DFT results

Task: estimate the PET-OMat-S+D3(BJ) (machine-learned potential) result for HfTiI8 (space group P2) (+1% uniaxial strain along [010]).
Answer: volume 38.5 Å^3/atom

Q: What does RPBE give for Ta2ZnPb (space group Pmmm)?
A: The electronic DOS in a window of about ±0.2 eV centered on the Fermi energy is 0.576 states/eV per atom.

Q: What does SevenNet-l3i5 (machine-learned potential) give for orthorhombic ordered Ta0.5Nb0.5P (space group Imm2) (+1.6% biaxial strain in the (001) plane) (remark: without LO-TO splitting)?
A: The highest Γ-point phonon frequency is 318 cm^-1.

Q: What does DFT-LDA give for monoclinic Sn2PbBaS4 (space group C2/m) (+1.5% biaxial strain in the (010) plane, other dimensions held)?
A: The theoretical bandgap is 0.85 eV.